Computed values

Task: estimate the PBEsol ΔSCF on r2SCAN+rVV10 geometries result for an N atom (in NH2; bonded to 2 H, and to 2 Cu of the surface) of the adsorbed product of the step NH3 → NH2* + H* (NH3 dissociates at a bond to H) on bare Cu(111) (coverage 1.14 per nm²) (remark: not checked against measurements; the product may have lower forms).
Answer: core-level N 1s binding-energy shift (relative to N bonded to 3 H in gaseous NH3, after adding the adsorbate-free surface's work function) -2.95 eV

Task: estimate the r2SCAN ΔSCF on r2SCAN+rVV10 geometries result for an N atom (in C9H17HfN2; bonded to 2 C and Hf; one of 2 alike) of the adsorbed product of the step Si-H* + HfCp(NMe2)3 → Si-Hf(C5H5)(NMe2)2* + HNMe2 on H/Si(100)-(2×1) (1 ML, one H per dimer atom) (θ = 0.85 nm⁻²) (remark: not checked against measurements; the product may have lower forms).
Answer: core-level N 1s binding-energy shift (relative to N bonded to 2 C and Hf in gaseous HfCp(NMe2)3, a mean over 3 such atoms) -0.12 eV, initial-state part of the N 1s shift (relative to N bonded to 2 C and Hf in gaseous HfCp(NMe2)3, a mean over 3 such atoms) 1.20 eV and final-state (screening) part of the N 1s shift (relative to N bonded to 2 C and Hf in gaseous HfCp(NMe2)3, a mean over 3 such atoms) -1.32 eV

Task: estimate the PBEsol ΔSCF on r2SCAN+rVV10 geometries result for an N atom (in C2H7N, which has no bond to the surface; bonded to H and 2 C; accepting an H bond from O, donating an H bond to O) of reacted Hf(NMe2)4 (split into C6H19HfN3 (with H from the slab, on Hf and O) and C2H7N (with H from the slab, with no bond to the surface)) on hydroxylated m-HfO2(-111) termination (per nm²: 2.3 terminal OH, 2.3 μ-OH, 2.3 H2O) (θ = 0.76 nm⁻²) (remark: not checked against measurements; other products may be lower).
Answer: core-level N 1s binding-energy shift (relative to N bonded to 2 C and Hf in gaseous Hf(NMe2)4) 1.73 eV

Task: estimate the r2SCAN ΔSCF result for an N atom (bonded to 6 Ti at 2.12 to 2.27 Å; 2.9 Å from the defect's centre; 2.2 Å into the electrode from the electrode's outer plane) at O on N's site (in the electrode's outer plane) in a stack of amorphous ZrO2 between TiN(001) electrodes with 5.2 more O per nm² (remark: atoms' shifts narrowly missed their lab check; one small model of the interface).
Answer: core-level N 1s binding-energy shift (relative to the same atom without the defect) 0.07 eV

Task: estimate the r2SCAN ΔSCF result for a nitrogen vacancy complexed with a hafnium-for-silicon substitution in beta-Si3N4 (charge -1, on the N site with 3 Si at 1.73 Å, atom: N with 2 Si at 1.68 to 1.69 Å and 1 Hf at 2.05 Å, 2.1 Å from the defect) (remark: such values missed their lab check).
Answer: core-level N 1s binding-energy shift (relative to the same site in the perfect crystal) -1.51 eV, core-level N 1s binding-energy shift (relative to the mean over N's sites in the perfect crystal) -1.41 eV, initial-state part of the N 1s shift (relative to the same site in the perfect crystal) -1.28 eV and final-state (screening) part of the N 1s shift (relative to the same site in the perfect crystal) -0.23 eV

Task: estimate the r2SCAN ΔSCF on HSE06 geometries result for an N atom (bonded to 4 Ga at 1.88 to 2.01 Å; 3.3 Å from the defect's centre; 3.4 Å into the GaN from the interface) at an N vacancy (charge +3; 4.4 Å into the GaN from the interface) in a stack of SiO2 on GaN(1-100) (remark: atoms' shifts narrowly missed their lab check; one small model of the interface).
Answer: core-level N 1s binding-energy shift (relative to the same atom without the defect) 1.42 eV

Task: estimate the RPBE ΔSCF on r2SCAN+rVV10 geometries result for an N atom (in H3NSi3; bonded to 3 Si, and to 2 Ta of the surface) of reacted trisilylamine (split into H3NSi3 (on Ta) and 6 × H (on Ta)) on adsorbate-free Ta (110) facet (θ = 0.81 nm⁻²) (remark: not checked against measurements; other products may be lower).
Answer: core-level N 1s binding-energy shift (relative to N bonded to 3 Si in gaseous SiH3(NSi2H6), after adding the adsorbate-free surface's work function) -1.27 eV

Task: estimate the r2SCAN ΔSCF on HSE06 geometries result for an N atom (bonded to 3 Si at 1.76 to 1.86 Å; 5.2 Å from the defect's centre; 0.1 Å into the amorphous Si3N4 from the interface) at interstitial H (charge +1; 0.4 Å into the Si from the interface) in a stack of Si3N4/Si(001) interface (remark: atoms' shifts narrowly missed their lab check; one small model of the interface).
Answer: core-level N 1s binding-energy shift (relative to the same atom without the defect) 0.24 eV